DFT results

Formula	Case	Method	Remark	C 1s chemical shift relative to C bonded to 3 H and N in gaseous tetrakis(dimethylamido)zirconium, averaged over 8 such atoms [eV]	Initial-state part of the C 1s shift (relative to C bonded to 3 H and N in gaseous Zr(NMe2)4, a mean over 8 such atoms) [eV]	ΔE_FS(C 1s) relative to C bonded to 3 H and N in gaseous Zr(NMe2)4, averaged over 8 such atoms [eV]
α-cristobalite SiO2(101) with 4.9 single silanols per nm²	C atom (in C4H13N2Zr; bonded to 3 H and N; C-N 1.45 Å; one of 3 alike) of the adsorbed product of the step O-Zr(NMe2)3* → O-ZrH(NMe2)2* + MeN=CH2 (earlier: Zr(NMe2)4 binds at O-H and loses NMe2 as HNMe2), coverage 0.61 per nm²	r2SCAN ΔSCF on r2SCAN+rVV10 geometries	not checked against measurements; the product may have lower forms	-0.01	0.42	-0.43